{"compound": "Mg2AsI", "space_group": "R-3m", "method": "r²SCAN+rVV10 shifted to the HSE06 gap", "computed onset above band gap [eV]": 0.85, "onset of direct absorption at 10 per μm [eV]": 3.20, "direct absorption at 589 nm [per μm]": 1.1, "efficiency of an ideal solar cell 0.5 μm thick by direct absorption [%]": 10.8}
{"compound": "Tl2PtS2", "space_group": "Pbam", "method": "r²SCAN shifted to the HSE06 gap", "computed onset above band gap [eV]": 0.87, "onset of direct absorption at 10 per μm [eV]": 1.80, "direct absorption at 589 nm [per μm]": 28, "efficiency of an ideal solar cell 0.5 μm thick by direct absorption [%]": 6.3}
{"compound": "La3OS3", "space_group": "Pnma", "method": "r²SCAN shifted to the HSE06 gap", "computed onset above band gap [eV]": 0.23, "onset of direct absorption at 10 per μm [eV]": 0.45, "direct absorption at 589 nm [per μm]": 6.9, "efficiency of an ideal solar cell 0.5 μm thick by direct absorption [%]": 1.1}
{"compound": "NiMn3Cr8S16", "space_group": "R3m", "method": "r²SCAN shifted to the HSE06 gap", "computed onset above band gap [eV]": 0.22, "onset of direct absorption at 10 per μm [eV]": 2.00, "direct absorption at 589 nm [per μm]": 23, "efficiency of an ideal solar cell 0.5 μm thick by direct absorption [%]": 23.7}